DFT results

crystal & space group & theory & electron band mass [m0] \\
\hline
Cs$_2$MgIBr$_3$ & Immm & PBEsol & 0.37 \\